Calculations on Nb2Co3Ir (P63/mmc, hexagonal) with DFT-r2SCAN yield a plasma frequency of 2.11 eV, a rms Fermi velocity of 1.39 ×10⁵ m/s, a resistivity times mean free path of 17.0 ×10⁻¹⁶ Ω m², a lowest plasma frequency of 1.99 eV, a highest plasma frequency of 2.35 eV and a resistivity times mean free path along best axis of 14.0 ×10⁻¹⁶ Ω m².
Calculations on ZrZn2In (P4/mmm) with DFT-r2SCAN yield a mean Bader basin volume (Zr) of 15.8 Å³, a mean Bader basin volume (Zn) of 17.5 Å³ and a mean Bader basin volume (In) of 21.7 Å³.
With r²SCAN+rVV10, we obtain for KDy2Cl7 (P21/c, monoclinic) an electron density of states mass of 2.0 m_e, an effective density of conduction states at 300 K of 7e+19 per cm³, a distance to the next conduction band of 0.00 eV, a hole mass of 6.1 m_e, a hole density of states mass of 5.8 m_e and an effective density of valence states at 300 K of 3.5e+20 per cm³.
Calculations on MgIrPdSn (F-43m, cubic) with DFT-r2SCAN yield a volume of 16.2 Å³/atom.